Calculated properties

r2SCAN predicts that N trapped at a vacancy of V in VSi2 [P6222] (N next to 4 Si) has a shortest N-Si distance of 1.77 Å and a distance of N from the nearest ideal V site (a vacated one) of 1.20 Å.